r2SCAN+SOC predicts that a sulfur atom occupying a nitrogen lattice site (S_N) in hexagonal WMoN2 (space group P63/mmc, no. 194) (substituted fraction x = 1/16) (remark: doubtful: it includes the strain energy of another functional's geometry) has a ΔE_sub of 2.2 eV.

AM05 predicts that a germanium atom occupying a silicon lattice site (Ge_Si) (7-fold site) in rhombohedral TiNiSi4 (space group R-3m, no. 166) (substituted fraction x = 1/16) (remark: doubtful: it includes the strain energy of another functional's geometry) has a ΔE_sub of 0.4 eV.

DFT (PBEsol) gives a nitrogen atom occupying an oxygen lattice site (N_O) (next to 1 Hf and 2 Ru) in orthorhombic HfRu2IrO8 (space group Immm, no. 71) (substituted fraction x = 1/16) a ΔE_sub of 2.7 eV.

SevenNet-0 (machine-learned potential) gives a bromine atom occupying a sulfur lattice site (Br_S) (next to 3 W) in hexagonal NbWS4 (space group P-6m2, no. 187) (substituted fraction x = 1/16) (remark: doubtful: it includes the strain energy of another functional's geometry) a ΔE_sub of 0.8 eV.

PET-OMat-S (machine-learned potential) predicts that a nickel atom occupying a platinum lattice site (Ni_Pt) (site 2 of 3) in monoclinic Pt3PdSi4 (space group Pm, no. 6) (substituted fraction x = 1/12) has a ΔE_sub of 0.4 eV.

DFT (r2SCAN) gives a zinc atom occupying a gallium lattice site (Zn_Ga) (5-fold site) in tetragonal YPtGa3 (space group I-4m2, no. 119) (substituted fraction x = 1/15) a ΔE_sub of 0.4 eV.

DFT (r2SCAN) gives an indium atom occupying a platinum lattice site (In_Pt) in rhombohedral CdPtF6 (space group R-3, no. 148) (substituted fraction x = 1/4) (remark: doubtful: it includes the strain energy of another functional's geometry) a ΔE_sub of -3.3 eV.

DFT (PBEsol) gives a strontium atom occupying a barium lattice site (Sr_Ba) in tetragonal BaPtSi3 (space group I4mm, no. 107) (substituted fraction x = 1/5) a ΔE_sub of -0.1 eV.